Computed values

Hf$_2$PtS$_6$ in C2/m, monoclinic, pressurized to 6 GPa | r²SCAN+D3(BJ) | a: 14.44 Å | unit-cell parameter b: 3.545 Å | c: 6.913 Å | volumetric mass density: 7.176 g cm⁻³ | average nearest-neighbour interatomic distance: 2.444 Å | mean bond length between the Hf site and its 6 nearest neighbours: 2.506 Å
C$_{34}$H$_{16}$ in P2$_1$/c, monoclinic | PBEsol+D3(BJ) | average electron effective mass: 1.46 mₑ
Hf$_4$Pd$_7$Ge$_6$ in Im$\bar{3}$m, cubic, pressurized to 2.5 GPa | r2SCAN | a: 8.197 Å | volumetric mass density: 11.42 g cm⁻³ | average nearest-neighbour interatomic distance: 2.634 Å | average distance from the Pd site to its first coordination shell: 2.772 Å
lithium aluminum disulfide (LiAlS$_2$) in R$\bar{3}$m, rhombohedral | HSE06 | theoretical minimum direct energy gap: 3.448 eV
ScBi$_3$Ru$_2$O$_9$ in C2/m, monoclinic | SCAN+rVV10 | DOS within ~0.4 eV of E$_F$: 0.269 states/eV per atom | spin polarization near the Fermi level: -70.01 % | largest local magnetic moment (spin contribution): 0.881 Bohr magnetons
Sb4S3Se2Te in P3m1 | MACE-MPA-0+D3(BJ) (machine-learned potential) | cell volume per atom: 26.4 A^3/atom
Ba2GaTaO6 in Fm-3m | PBEsol (remark: doubtful) | harmonic mean of the directional hole effective masses: 1.259 mₑ
Pt$_2$Si$_3$ in P6$_3$/mmc, hexagonal | PBEsol | cell volume per atom: 15.9 A^3/atom